Simulation summary

- intermediate 2 of the aqueous Si(OH)2F-OSiH3 + H3PO4 reaction (Si-O bond breaking, cluster model of SiO2), 2 further explicit waters, etchant at 1 mol/L, associative path; at this point: adduct: ωB97M-V/SMD//B3LYP-D4 Wiberg bond index of the Si–O bond to the leaving group 0.38, partial charge on the central Si from IAO population analysis 1.94 e, net atomic charge of the leaving O from IAO population analysis -0.86 e
- second transition state in the aqueous cleavage of the Si-O bond of Si(CF3)(OH)2-OSiH3 (a cluster model of a low-k film or a silane's monolayer) by OH⁻, 3 further explicit waters, etchant at 1 mol/L, associative path; at this point: Si-O breaks: ωB97M-V/SMD//B3LYP-D4 Wiberg bond index of the Si–O bond to the leaving group 0.18, partial charge on the central Si from IAO population analysis 1.75 e, net atomic charge of the leaving O from IAO population analysis -1.03 e
- first transition state in the aqueous cleavage of the Si-O bond of Si(OSiH3)3-OH (a cluster model of SiO2) by water (helped by ethylenediamine), 3 further explicit waters, etchant at 1 mol/L, associative path; at this point: Si-O forms and H transfer: ωB97M-V/SMD//B3LYP-D4 Wiberg bond index of the Si–O bond to the leaving group 0.77, partial charge on the central Si from IAO population analysis 1.86 e, net atomic charge of the leaving O from IAO population analysis -0.91 e, Wiberg bond index of the forming Si–O bond 0.23
- intermediate in the aqueous cleavage of the Si-O bond of Si(OH)-O at a corner of the cage Si4O6, whose other corners bear H (a cluster model of SiO2) by H3PO4, 3 further explicit waters, etchant at 1 mol/L, associative path; at this point: adduct: ωB97M-V/SMD//B3LYP-D4 Wiberg bond index of the Si–O bond to the leaving group 0.62, partial charge on the central Si from IAO population analysis 1.86 e, net atomic charge of the leaving O from IAO population analysis -1.02 e
- second intermediate in the aqueous cleavage of the Si-O bond of Si(OH)3-OB(OH)3⁻ (a cluster model of borosilicate glass) by HF2⁻ with NH4⁺, 3 further explicit waters, etchant at 1 mol/L, its parts already together, associative path; at this point: adduct: ωB97M-V/SMD//B3LYP-D4 Wiberg bond index of the Si–O bond to the leaving group 0.31, partial charge on the central Si from IAO population analysis 1.91 e, net atomic charge of the leaving O from IAO population analysis -0.73 e, WBI of the newly formed Si–F bond 0.52
- the third intermediate in the aqueous cleavage of the Si-O bond of Si(NH2)3-OSiH3 (a cluster model of silicon oxynitride) by H2F3⁻, 3 further explicit waters, etchant at 1 mol/L, associative path; at this point: adduct: ωB97M-V/SMD//B3LYP-D4 Wiberg bond index of the Si–O bond to the leaving group 0.54, partial charge on the central Si from IAO population analysis 1.79 e, net atomic charge of the leaving O from IAO population analysis -1.02 e, WBI of the newly formed Si–F bond 0.46
- second transition state in the aqueous cleavage of the Si-O bond of Si(CH3)2-O in the ring Si(CH3)2O(SiH2O)3 (a cluster model of a low-k organosilicate) by OH⁻, 3 further explicit waters, etchant at 1 mol/L, associative path; at this point: Si-O breaks: ωB97M-V/SMD//B3LYP-D4 Wiberg bond index of the Si–O bond to the leaving group 0.19, partial charge on the central Si from IAO population analysis 1.66 e, net atomic charge of the leaving O from IAO population analysis -1.04 e
- TS3 for Si–O bond cleavage in SiF3-OSiH3 (SiO2 cluster model) by aqueous OH⁻, 6 further explicit waters, etchant at 1 mol/L, associative path; at this point: 2 H transfers: ωB97M-V/SMD//B3LYP-D4 Wiberg bond index of the Si–O bond to the leaving group 0.50, partial charge on the central Si from IAO population analysis 1.91 e, net atomic charge of the leaving O from IAO population analysis -1.00 e
- first intermediate in the aqueous cleavage of the Si-O bond of Si(OH)3-OB(OH)2 (a cluster model of borosilicate glass) by H3PO4 with H3O⁺, 3 further explicit waters, etchant at 1 mol/L, its parts already together, associative path; at this point: adduct: ωB97M-V/SMD//B3LYP-D4 Wiberg bond index of the Si–O bond to the leaving group 0.56, partial charge on the central Si from IAO population analysis 1.89 e, net atomic charge of the leaving O from IAO population analysis -0.87 e
- the first intermediate in the aqueous cleavage of the Si-O bond of SiF3-OHf(OH)3 (a cluster model of a silicate of Hf) by HF, 3 further explicit waters, etchant at 1 mol/L, associative path; at this point: adduct: ωB97M-V/SMD//B3LYP-D4 Wiberg bond index of the Si–O bond to the leaving group 0.76, partial charge on the central Si from IAO population analysis 2.03 e, net atomic charge of the leaving O from IAO population analysis -0.94 e
- first intermediate in the aqueous cleavage of the Si-O bond of SiF-O at a corner of the cube Si8O12, whose other corners bear H (a cluster model of SiO2) by HF, 3 further explicit waters, etchant at 1 mol/L, associative path; at this point: adduct: ωB97M-V/SMD//B3LYP-D4 Wiberg bond index of the Si–O bond to the leaving group 0.66, partial charge on the central Si from IAO population analysis 1.97 e, net atomic charge of the leaving O from IAO population analysis -1.01 e
- first intermediate in the aqueous cleavage of the Si-O bond of Si(CF3)(OH)2-OSiH3 (a cluster model of a low-k film or a silane's monolayer) by water (helped by H3PO4), 3 further explicit waters, etchant at 1 mol/L, associative path; at this point: adduct: ωB97M-V/SMD//B3LYP-D4 Wiberg bond index of the Si–O bond to the leaving group 0.71, partial charge on the central Si from IAO population analysis 1.75 e, net atomic charge of the leaving O from IAO population analysis -1.01 e
- first transition state in the aqueous cleavage of the Si-O bond of Si(OSi(OH)3)2(OH)-OSi(OH)3 (a cluster model of SiO2) by water (helped by H3PO4), 3 further explicit waters, etchant at 1 mol/L, associative path; at this point: Si-O forms: ωB97M-V/SMD//B3LYP-D4 Wiberg bond index of the Si–O bond to the leaving group 0.58, partial charge on the central Si from IAO population analysis 1.91 e, net atomic charge of the leaving O from IAO population analysis -1.00 e, Wiberg bond index of the forming Si–O bond 0.23
- the first transition state in the aqueous cleavage of the Si-O bond of Si(OH)3-OSi(OH)3 (a cluster model of SiO2) by H3PO4, 1 further explicit water, etchant at 1 mol/L, associative path; at this point: Si-O forms and H transfer: ωB97M-V/SMD//B3LYP-D4 Wiberg bond index of the Si–O bond to the leaving group 0.68, partial charge on the central Si from IAO population analysis 1.91 e, net atomic charge of the leaving O from IAO population analysis -1.02 e, Wiberg bond index of the forming Si–O bond 0.26
- fourth transition state in the aqueous cleavage of the Si-O bond of SiF3-OGa(OH)2(H2O) (a cluster model of a silicate of Ga) by HF2⁻, 3 further explicit waters, etchant at 1 mol/L, associative path; at this point: 3 H transfers: ωB97M-V/SMD//B3LYP-D4 Wiberg bond index of the Si–O bond to the leaving group 0.32, partial charge on the central Si from IAO population analysis 2.02 e, net atomic charge of the leaving O from IAO population analysis -0.71 e
- third intermediate in the aqueous cleavage of the Si-O bond of Si(C(CH3)3)(OH)2-OSiH3 (a cluster model of a low-k film or a silane's monolayer) by H3PO4, 3 further explicit waters, etchant at 1 mol/L, associative path; at this point: adduct: ωB97M-V/SMD//B3LYP-D4 Wiberg bond index of the Si–O bond to the leaving group 0.30, partial charge on the central Si from IAO population analysis 1.76 e, net atomic charge of the leaving O from IAO population analysis -0.84 e
- third transition state in the aqueous cleavage of the Si-O bond of SiF3-OZr(OH)3 (a cluster model of a silicate of Zr) by OH⁻, 3 further explicit waters, etchant at 1 mol/L, associative path; at this point: Si-O forms and H transfer: ωB97M-V/SMD//B3LYP-D4 Wiberg bond index of the Si–O bond to the leaving group 0.56, partial charge on the central Si from IAO population analysis 2.00 e, net atomic charge of the leaving O from IAO population analysis -0.85 e, Wiberg bond index of the forming Si–O bond 0.04
- fifth transition state in the aqueous cleavage of the Si-O bond of Si(NH2)2(OH)-OSiH3 (a cluster model of silicon oxynitride) by two HF, 3 further explicit waters, etchant at 1 mol/L, its parts already together, associative path; at this point: Si-O breaks: ωB97M-V/SMD//B3LYP-D4 Wiberg bond index of the Si–O bond to the leaving group 0.06, partial charge on the central Si from IAO population analysis 1.90 e, net atomic charge of the leaving O from IAO population analysis -0.92 e
- the third transition state in the aqueous cleavage of the Si-O bond of SiF3-OSn(OH)3 (a cluster model of a silicate of Sn) by H3PO4, 3 further explicit waters, etchant at 1 mol/L, associative path; at this point: Si-O forms: ωB97M-V/SMD//B3LYP-D4 Wiberg bond index of the Si–O bond to the leaving group 0.51, partial charge on the central Si from IAO population analysis 2.02 e, net atomic charge of the leaving O from IAO population analysis -0.83 e, Wiberg bond index of the forming Si–O bond 0.04
- first transition state in the aqueous cleavage of the Si-O bond of Si(OH)F2-OH by HF2⁻ with NH4⁺, 3 further explicit waters, etchant at 1 mol/L, its parts already together, associative path; at this point: Si-F forms and H transfer: ωB97M-V/SMD//B3LYP-D4 Wiberg bond index of the Si–O bond to the leaving group 0.79, partial charge on the central Si from IAO population analysis 2.01 e, net atomic charge of the leaving O from IAO population analysis -0.93 e, Wiberg bond index of the forming Si–F bond 0.19
- first intermediate in the aqueous cleavage of the Si-O bond of Si(OH)2F-OH by HF with H3PO4, 3 further explicit waters, etchant at 1 mol/L, its parts already together, associative path; at this point: adduct: ωB97M-V/SMD//B3LYP-D4 Wiberg bond index of the Si–O bond to the leaving group 0.65, partial charge on the central Si from IAO population analysis 1.97 e, net atomic charge of the leaving O from IAO population analysis -0.85 e
- first transition state in the aqueous cleavage of the Si-O bond of SiF3-OAl(OH)2(H2O) (a cluster model of a silicate of Al) by HF, 3 further explicit waters, etchant at 1 mol/L, associative path; at this point: Si-F forms: ωB97M-V/SMD//B3LYP-D4 Wiberg bond index of the Si–O bond to the leaving group 0.89, partial charge on the central Si from IAO population analysis 2.04 e, net atomic charge of the leaving O from IAO population analysis -1.06 e, Wiberg bond index of the forming Si–F bond 0.20
- second intermediate on the aqueous F⁻ pathway for breaking the Si-O bond of the SiF3-OSiH3 cluster representing SiO2, 6 further explicit waters, etchant at 1 mol/L, associative path; at this point: adduct: ωB97M-V/SMD//B3LYP-D4 Wiberg bond index of the Si–O bond to the leaving group 0.55, partial charge on the central Si from IAO population analysis 1.97 e, net atomic charge of the leaving O from IAO population analysis -1.02 e